Computed values

Within DFT-r2SCAN, CoAl in contact with AlP (110) is found to have an interface energy of 1.49 J/m².